Simulation summary

formula; symmetry; system; method; formation energy from the elements [eV atom⁻¹]
FeNiP6; Pna2_1; -; DFT (r2SCAN); -0.3
Os9Cu7Zn2H2; P3m1; no spin; DFT (r2SCAN); 0.1
WIr8Hg; I4/mmm; -; DFT (r2SCAN); -0.1
InSi54As18; P-3m1; -; DFT (r2SCAN); 0.0
B25C6N25; Pm; -; hybrid DFT (HSE06); -1.2
CsBaSr2Ge4; Pmmn; -; DFT (r2SCAN); -0.6
CsCuSiS3; C2/m; -; DFT (PBEsol); -0.8
Ta4Nb4Ge3C6; P-6m2; -; DFT (r2SCAN); -0.6